First-principles data

a periodic (001) heterostructure of alternating B1-phase MgO and CaO layers (fully relaxed P4/mmm cell, repeat of 1 + 1 cation layers) was studied in r²SCAN+rVV10 (remark: not checked against measurements), where its fractional contribution of oxygen to the valence band edge equals 0.97, its Mg character of the CBM equals 0.44, its O character of the CBM equals 0.37 and its Ca character of the CBM equals 0.18.
MgO:Ca (rock salt, 4 Ca_Mg in 16 f.u.) (single quasirandom supercell with P1 symmetry at zero stress) was studied in r²SCAN+rVV10 (remark: not checked against measurements), where its fractional contribution of oxygen to the valence band edge equals 0.97, its O character of the CBM equals 0.40, its Mg character of the CBM equals 0.39 and its Ca character of the CBM equals 0.21.
Within r²SCAN+rVV10, RP Sr3Ti2O7 (epitaxial (001) film fully strained on SrRuO3, I4/mmm phase) (remark: not checked against measurements) is found to have a fractional contribution of oxygen to the valence band edge of 0.98 and a Ti character of the CBM of 0.94.
Within r²SCAN+rVV10, Ca-substituted perovskite BaTiO3 (2 Ca on Ba sites per 8 formula units) (P4mm, one SQS, σ_ij = 0) (remark: not checked against measurements) is found to have a fractional contribution of oxygen to the valence band edge of 0.99 and a Ti character of the CBM of 0.96.
Within r²SCAN+rVV10, perovskite CaTiO3 with 1 Ti replaced by Y and 1 O by F in a supercell of 8 formula units (energetically preferred among sampled configurations, mechanically free, P1 structure) (remark: not checked against measurements) is found to have a fractional contribution of oxygen to the valence band edge of 0.90, a fractional contribution of yttrium to the valence band edge of 0.05, a Ti character of the CBM of 0.92 and an O character of the CBM of 0.05.
perovskite CaTiO3 with 1 Ca replaced by La and 1 Ti by Al in a supercell of 8 formula units (single quasirandom supercell with P1 symmetry at zero stress) was studied in r²SCAN+rVV10 (remark: not checked against measurements), where its fractional contribution of oxygen to the valence band edge equals 0.95 and its Ti character of the CBM equals 0.94.
perovskite SrTiO3 with 1 In for Ti and 1 F for O in 8 formula units (lowest arrangement found, stress-free, space group P1) was studied in r²SCAN+rVV10 (remark: not checked against measurements), where its fractional contribution of oxygen to the valence band edge equals 0.97, its Ti character of the CBM equals 0.92 and its O character of the CBM equals 0.05.
perovskite-phase SrTiO3 ((001) film clamped to the lattice of BaSnO3, space group Ima2) was studied in r²SCAN+rVV10 (remark: not checked against measurements), where its fractional contribution of oxygen to the valence band edge equals 0.97, its Ti character of the CBM equals 0.89 and its O character of the CBM equals 0.09.
a rutile TiO2 supercell (8 formula units) containing 1 oxygen vacancy and 2 Bi substituting for Ti (lowest in energy of the arrangements tried, relaxed to σ_ij = 0, Cm space group) was studied in r²SCAN+rVV10 (remark: not checked against measurements), where its fractional contribution of oxygen to the valence band edge equals 0.67, its fractional contribution of bismuth to the valence band edge equals 0.22, its fractional contribution of titanium to the valence band edge equals 0.11, its Ti character of the CBM equals 0.91 and its O character of the CBM equals 0.06.
Within r²SCAN+rVV10, a (111) superlattice of perovskite SrTiO3 and CaTiO3 (3 and 1 cation planes in turn, stress-free, space group P1) (remark: not checked against measurements) is found to have a fractional contribution of oxygen to the valence band edge of 0.97, a Ti character of the CBM of 0.92 and an O character of the CBM of 0.05.
Within r²SCAN+rVV10, perovskite SrTiO3 with 2 Ta for Ti and 1 Sr vacancy in 8 formula units (lowest arrangement found, stress-free, space group P2) (remark: not checked against measurements) is found to have a fractional contribution of oxygen to the valence band edge of 0.98 and a Ti character of the CBM of 0.90.
Zr-substituted perovskite SrTiO3 (1 Zr on Ti sites per 4 formula units) ((001) epitaxial film at a biaxial misfit strain of 0%, P1 phase) was studied in r²SCAN+rVV10 (remark: not checked against measurements; for one orientation of the dopants), where its fractional contribution of oxygen to the valence band edge equals 0.98, its Ti character of the CBM equals 0.91 and its O character of the CBM equals 0.07.
Within r²SCAN+rVV10, rutile-type TiO2 with 2 substitutional In on the Ti sublattice and 2 interstitial H per 8-formula-unit cell (lowest arrangement found, stress-free, space group Ima2) (remark: not checked against measurements) is found to have a fractional contribution of oxygen to the valence band edge of 0.98, a Ti character of the CBM of 0.79, an In character of the CBM of 0.13 and an O character of the CBM of 0.08.
perovskite SrTiO3 with 4 Ca for Sr in 8 formula units (one quasi-random cell, (001) film at +2% biaxial strain, space group Pm) was studied in r²SCAN+rVV10 (remark: not checked against measurements; for one orientation of the dopants), where its fractional contribution of oxygen to the valence band edge equals 0.98, its Ti character of the CBM equals 0.91 and its O character of the CBM equals 0.06.
rutile TiO2 ((101) film strained 50% of the way to the lattice of RuO2, space group P21/c) was studied in r²SCAN+rVV10 (remark: not checked against measurements), where its fractional contribution of oxygen to the valence band edge equals 0.97 and its Ti character of the CBM equals 0.96.
Within r²SCAN+rVV10, an anatase cell of 8 TiO2 units with gallium replacing 2 of the titanium atoms and 2 Li in the interstices (most stable ordering identified (P-1), optimized at zero stress) (remark: not checked against measurements) is found to have a fractional contribution of oxygen to the valence band edge of 0.97 and a Ti character of the CBM of 0.98.
a superlattice built from repeated rutile TiO2/ZrO2 (110) bilayers (Pm structure, 3/1 cation layers per period, no external stress) was studied in r²SCAN+rVV10 (remark: not checked against measurements; the rutile cell can't hold a distortion that may lower it; functionals give different space groups), where its fractional contribution of oxygen to the valence band edge equals 0.99, its Ti character of the CBM equals 0.95 and its O character of the CBM equals 0.05.
(La + F)-doped rutile TiO2 (16-f.u. cell, 1 Ti replaced with La, 1 O replaced with F) (lowest in energy of the arrangements tried, relaxed to σ_ij = 0, Cm space group) was studied in r²SCAN+rVV10 (remark: not checked against measurements; the rutile cell is partly reconstructed; the rutile cell can't hold a distortion that may lower it), where its fractional contribution of oxygen to the valence band edge equals 0.98 and its Ti character of the CBM equals 0.96.
Within r²SCAN+rVV10, perovskite-phase LaScO3 (coherent (110) layer, biaxial misfit strain u_m = -2%, Pnma phase) (remark: not checked against measurements) is found to have a fractional contribution of oxygen to the valence band edge of 0.96, a Sc character of the CBM of 0.58 and a La character of the CBM of 0.38.
rutile TiO2 with 1 S for O in 8 formula units (stress-free, space group Cm) was studied in r²SCAN+rVV10 (remark: not checked against measurements), where its fractional contribution of oxygen to the valence band edge equals 0.59, its fractional contribution of sulfur to the valence band edge equals 0.28, its fractional contribution of titanium to the valence band edge equals 0.14, its Ti character of the CBM equals 0.94 and its O character of the CBM equals 0.06.
perovskite SrTiO3 with 4 Ba for Sr in 8 formula units (one quasi-random cell, (001) film clamped to the lattice of SrRuO3, space group P42mc) was studied in r²SCAN+rVV10 (remark: not checked against measurements; for one orientation of the dopants), where its fractional contribution of oxygen to the valence band edge equals 0.99 and its Ti character of the CBM equals 0.96.
an anatase cell of 8 TiO2 units with gallium replacing 1 of the titanium atoms and 1 Li in the interstices (energetically preferred among sampled configurations, mechanically free, P222 structure) was studied in r²SCAN+rVV10 (remark: not checked against measurements), where its fractional contribution of oxygen to the valence band edge equals 0.97 and its Ti character of the CBM equals 0.98.
Ba-substituted perovskite SrTiO3 (1 Ba on Sr sites per 8 formula units) (unstressed R3m structure) was studied in r²SCAN+rVV10 (remark: not checked against measurements), where its fractional contribution of oxygen to the valence band edge equals 0.99 and its Ti character of the CBM equals 0.93.
perovskite-phase SrTiO3 ((111) epilayer with -0.5% biaxial strain, sp. gr. P-1) was studied in r²SCAN+rVV10 (remark: not checked against measurements; its symmetry isn't settled), where its fractional contribution of oxygen to the valence band edge equals 0.98 and its Ti character of the CBM equals 0.94.
Within r²SCAN+rVV10, BaTiO3 (perovskite, 8 f.u.) with 1 Ga-for-Ti and 1 Nb-for-Ti substitutions (lowest in energy of the arrangements tried, relaxed to σ_ij = 0, Cm space group) (remark: not checked against measurements) is found to have a fractional contribution of oxygen to the valence band edge of 0.99, a Ti character of the CBM of 0.69, a Nb character of the CBM of 0.21 and an O character of the CBM of 0.09.
an anatase cell of 8 TiO2 units with 2 Al and 1 Mo occupying Ti positions (lowest in energy of the arrangements tried, relaxed to σ_ij = 0, Cm space group) was studied in r²SCAN+rVV10 (remark: not checked against measurements), where its fractional contribution of oxygen to the valence band edge equals 0.96, its Mo character of the CBM equals 0.47, its Ti character of the CBM equals 0.39 and its O character of the CBM equals 0.14.
Ba-substituted perovskite SrTiO3 (3 Ba on Sr sites per 4 formula units) (lowest arrangement found, (111) film at 0% biaxial strain, space group Pm) was studied in r²SCAN+rVV10 (remark: not checked against measurements; for one orientation of the dopants), where its fractional contribution of oxygen to the valence band edge equals 0.99, its Ti character of the CBM equals 0.91 and its O character of the CBM equals 0.08.
the 8-formula-unit anatase TiO2 supercell with 1 Sn substituted for Ti (monoclinic Cm-phase film, (101) orientation, biaxial strain of -2%) was studied in r²SCAN+rVV10 (remark: not checked against measurements), where its fractional contribution of oxygen to the valence band edge equals 0.97 and its Ti character of the CBM equals 0.98.
Within r²SCAN+rVV10, B1 MgO (epitaxial (111) film fully strained on VN, R-3m phase) (remark: not checked against measurements) is found to have a fractional contribution of oxygen to the valence band edge of 0.98, an O character of the CBM of 0.51 and a Mg character of the CBM of 0.49.
Ruddlesden-Popper Sr4Ti3O10 with 2 Al for Ti and 1 O vacancy in 2 formula units (lowest arrangement found, stress-free, space group Amm2) was studied in r²SCAN+rVV10 (remark: not checked against measurements), where its fractional contribution of oxygen to the valence band edge equals 0.98 and its Ti character of the CBM equals 0.95.
Within r²SCAN+rVV10, a rutile TiO2 supercell (8 formula units) containing 1 oxygen vacancy and 2 La substituting for Ti ((110) film strained to lattice-match SnO2, minimum-energy configuration among those sampled, P1 space group) (remark: not checked against measurements; the rutile cell is probably only metastable; the rutile cell is partly reconstructed; for one orientation of the dopants) is found to have a fractional contribution of oxygen to the valence band edge of 0.96, a Ti character of the CBM of 0.92 and an O character of the CBM of 0.07.
perovskite SrTiO3 with 1 Ti replaced by In and 1 O by F in a supercell of 4 formula units (energetically preferred among sampled configurations, mechanically free, P1 structure) was studied in r²SCAN+rVV10 (remark: not checked against measurements), where its fractional contribution of oxygen to the valence band edge equals 0.97, its Ti character of the CBM equals 0.91 and its O character of the CBM equals 0.06.